DFT results

Q: What does r2SCAN meta-GGA give for S substituting for Br (2-fold site) in Ag2PbBr4 [C2/m] (1 in 16)?
A: The substitutional energy is 1.69 eV.

Q: What does r2SCAN meta-GGA give for monoclinic Pt2Co4Ni3IrAl10 [Cm, No. 8]?
A: The N(E) within ~0.4 eV of E_F is 0.258 states/eV per atom, the degree of spin polarisation around E_F is 9.12 % and the maximum spin magnetic moment on a single atom is 1.311 Bohr magnetons.